DFT results

When Bi2Sn3Se6 (R-3m) is calculated with r2SCAN+SOC (remark: The undoped crystal's own electrons and holes change the coefficient by 10 μV/K or more up to 10¹⁹ per cm³ at 300 K, up to 10²⁰ at 600 K and up to 10²⁰ at 900 K, and the second set's often at heavier doping and lower temperature too. Those values hang on the overlap, and on giving electrons and holes the same relaxation time. r2SCAN can close a real gap. HSE06 gives these bands a gap of 0.06 eV), the undoped electrical conductivity over relaxation time along the a axis at 300 K is 2.1 ×10¹⁸ per Ω m s, the undoped electrical conductivity over relaxation time along the a axis at 600 K is 6.4 ×10¹⁸ per Ω m s and the undoped electrical conductivity over relaxation time along the a axis at 900 K is 11 ×10¹⁸ per Ω m s.